DFT results

With r²SCAN+rVV10 shifted to the HSE06 gap, we obtain for orthorhombic AgCsSe (space group Cmcm, #63) an onset of direct absorption at 1 per μm of 2.87 eV, a calculated onset above band gap of 0.10 eV, an onset of direct absorption at 10 per μm of 3.18 eV, a direct absorption at 589 nm of 0.00 per μm and an efficiency of an ideal solar cell 0.5 μm thick by direct absorption of 6.2 %.